At the r2SCAN+rVV10 level, ordered BeTe0.8S0.2 in P21, #4 shows an elastic shear modulus of 47 GPa and an elastic modulus (E) of 114 GPa.